Calculated properties

| Compound | Case | Functional | Remark | Initial-state O 1s binding-energy shift (relative to its element's mean in the defect-free film) [eV] | Initial-state O 1s binding-energy shift (relative to the same atom without the defect) [eV] |
|---|---|---|---|---|---|
| low-density amorphous InGaZnO4 (5.24 g/cm³) | O atom (bonded to 3 In; 3.62 Å from the defect) at interstitial H (charge -1; as H on metal; nearest metals In at 1.9 Å, In at 2.1 Å, Ga at 3.1 Å, Ga at 3.1 Å and Zn at 3.4 Å) | DFT (r2SCAN) | not checked against measurements; a learned potential made the glass; usually not the lowest form at this charge; without the cell's charged background, about 0.2 eV higher per unit of positive charge; with the core hole its sign may differ | 0.09 | 0.05 |
| amorphous In-Ga-Zn oxide (In:Ga:Zn = 4:1:1) | O atom (bonded to 3 In; 3.55 Å from the defect) at an O vacancy (charge 0; the missing O was bonded to 3 In and 1 Zn; nearest metals In at 1.9 Å, In at 2.0 Å, In at 2.4 Å, Zn at 2.7 Å and Ga at 3.6 Å) | DFT (r2SCAN) | not checked against measurements; a learned potential made the glass; it may ionize in a larger cell; with the core hole its sign may differ | -0.04 | -0.04 |
| indium zinc oxide (amorphous, 1 In per 3 Zn) | O atom (of a hydroxyl; neighbours Zn at 2.09 Å (which has 4 O), Zn at 2.13 Å (5 O), In at 2.19 Å (6 O); H at 0.976 Å; 0.98 Å from the defect) at interstitial H (charge -1; as a hydroxyl; nearest metals Zn at 2.3 Å, Zn at 2.5 Å, Zn at 2.6 Å, In at 2.7 Å and Zn at 3.0 Å) | DFT (r2SCAN) | not checked against measurements; a learned potential made the glass; it may ionize in a larger cell; metals trap two of the electrons, and in HSE06 such forms are almost never as stable as charge +1; without the cell's charged background, about 0.2 eV higher per unit of positive charge; with the core hole its sign may differ | 1.02 | 0.66 |